DFT results

adlayer of cod on Al/Cu-terminated θ-CuAl2(101), 1.88 nm² cell, cod: 1,5-cyclooctadiene by rev-vdW-DF2 (remark: the surface itself rearranges; a forced packing, past saturation) -> φ (coverage 3.7 nm⁻²) 4.07 eV, adsorbate Bader charge, averaged over the adlayer, at 3.7 adsorbates/nm² -0.97 e
iridium (100) surface, bare before adsorption, with 0.9 × 10¹⁴ O atoms/cm² adsorbed, periodic surface cell, 1.18 nm² in area by r2SCAN+rVV10 (remark: this method missed its lab check on level shifts) -> Φ 5.80 eV, work function shift with respect to the unmodified surface 0.07 eV
hexagonal Re [P63/mmc], free-standing (10-10) nanofilm (thickness 0.48 nm), 4 atomic layers, Re termination top and bottom, bulk-truncated d12 = 0.80 Å by r2SCAN meta-GGA (remark: this method missed its lab check on elements' work functions) -> work function Φ 4.64 eV
cubic W [Im-3m], free-standing (110) nanofilm (thickness 1.12 nm), slab of 5 atomic layers, ordered H adlayer (7 atoms/nm²) on the top surface by RPBE on rescaled r2SCAN geometries (remark: this method missed its lab check on elements' work functions) -> electron work function W, mean of the top and bottom sides 4.54 eV
cubic OsSi [Pm-3m], free-standing (110) nanofilm (thickness 0.21 nm), 1 monolayer by PBEsol on rescaled r2SCAN geometries (remark: this method missed its lab check on elements' work functions) -> work function Φ 5.55 eV
hexagonal Ti [P63/mmc], free-standing (10-10) nanofilm (thickness 0.76 nm), 6 atomic layers, Ti termination top and bottom, bulk-truncated d12 = 0.85 Å by r2SCAN meta-GGA (remark: this method missed its lab check on elements' work functions; the relaxation wasn't fully converged; magnetic here, unlike the bulk, perhaps spuriously) -> work function Φ 4.14 eV
ruthenium (10-10) surface, bare before adsorption, with 26.2 × 10¹⁴ H atoms/cm² adsorbed, periodic surface cell, 0.92 nm² in area by rev-vdW-DF2//r2SCAN+rVV10 (remark: r2SCAN+rVV10 missed its lab check on level shifts; r2SCAN+rVV10's magnetism here may be an artefact) -> Φ 5.02 eV, work function shift with respect to the unmodified surface 0.00 eV
acac-covered Al-terminated Ni2Al3(10-11) surface, 1.21 nm² cell, acac: acetylacetonate by rev-vdW-DF2 (remark: a forced packing, past saturation) -> φ (coverage 4.1 nm⁻²) 2.96 eV, adsorbate Bader charge, averaged over the adlayer, at 4.1 adsorbates/nm² -2.23 e